Calculated properties

r2SCAN+rVV10 predicts that FrNa$_{2}$SbS$_{4}$ (I-42m) (remark: doubtful) has a conduction-band effective mass of 0.96 m_0.